Calculated properties

compound	system	theory	remark	log10 of the gas pressure in bar (25 °C)	log10 of the gas pressure in bar (100 °C)	log10 of the gas pressure in bar (400 °C)
an extra Cl atom in amorphous TaC	mean over cells, most stable site half filled in equilibrium with ideal Cl2 gas	PBEsol on rescaled r²SCAN geometries	not checked against measurements; the glass itself settled at a site, which makes this unsure; a cell of the glass isn't fully settled; a most stable site has a host atom moved to another place, and a lower one may have been missed; a site's energy may be too low, if the glass itself settled; a learned potential made the glass	-16.7	-11.5	-2.4
single O atom inserted into amorphous W64B20N16	mean over cells, most stable site half filled in equilibrium with ideal triplet O2 gas	r²SCAN	not checked against measurements; a most stable site has a host atom moved to another place, and a lower one may have been missed; a learned potential made the glass	-80.9	-62.7	-30.5
single N atom inserted into amorphous Ta50Si20N30	mean over cells, most stable site half filled in equilibrium with ideal N2 gas	RPBE on rescaled r²SCAN geometries	not checked against measurements; the glass itself settled at a site, which makes this unsure; a learned potential made the glass	-21.4	-15.3	-4.4
single S atom inserted into amorphous TaN	mean over cells, most stable site half filled in equilibrium with ideal triplet S2 gas	RPBE on rescaled r²SCAN geometries	not checked against measurements; the glass itself settled at a site, which makes this unsure; a most stable site has a host atom moved to another place, and a lower one may have been missed; a cell of the glass isn't fully settled; a learned potential made the glass	-34.2	-25.3	-9.7
single S atom inserted into amorphous WSi2	mean over cells, most stable site half filled in equilibrium with ideal triplet S2 gas	PBEsol on rescaled r²SCAN geometries	not checked against measurements; a most stable site has a host atom moved to another place, and a lower one may have been missed; a learned potential made the glass	-25.2	-18.1	-5.6